The recoil ejection of O from the surface of initially bare TiN(100), with N replaced by 2 O at 2.8 per nm² (primary knock-on atom O in the topmost position, 1 O–Ti bond to the slab, directed along the normal toward vacuum, 0.71 nm² cell, 0 K) was studied in r2SCAN molecular dynamics (remark: not checked against measurements), where its estimated outward translational energy of the desorbed O atom after a recoil of 8.519 eV equals 0.24 eV and its estimated outward translational energy of the desorbed O atom after a recoil of 10.73 eV equals 2.73 eV.